BaSrPd2As2 (P-3m1) was studied in r2SCAN+rVV10, where its energy width ΔE of the hyperbolic window equals 0.68 eV and its average interband ε₂ between 800 and 2500 nm equals 10.